Calculated properties

At the MACE-MPA-0 (machine-learned potential) level, Ni6SbTe2 (I4mm, No. 107) shows an E_f of -0.2 eV atom⁻¹.
According to RPBE, Mg2CdPb (Pmm2, No. 25) has an E_f of 0.0 eV atom⁻¹.
At the PBE level, corundum-type gallium(III) oxide (remark: doubtful: it includes the strain energy of another functional's geometry) shows an E_f of -1.8 eV atom⁻¹. Experiment gives Ga2O3 (monoclinic, C2/m) a formation enthalpy of -1089.1 kJ/mol (298 K).
According to LDA, CuZnAlAs2 (Pmmm) has an E_f of 0.2 eV atom⁻¹.
According to LDA, La2AuAlSe5 (P3m1, No. 156) (remark: doubtful: it includes the strain energy of another functional's geometry) has an E_f of -1.1 eV atom⁻¹.
At the PET-OMat-S (machine-learned potential) level, antiperovskite Y3TlC (Pm-3m) shows an E_f of -0.5 eV atom⁻¹.
According to PET-MAD-S 1.6 (machine-learned potential), Ag2CuSn (P-6m2, No. 187) has an E_f of 0.2 eV atom⁻¹.
According to PBE, ordered IrSi0.25Ge0.75 (I4mm, No. 107) has an E_f of -0.1 eV atom⁻¹.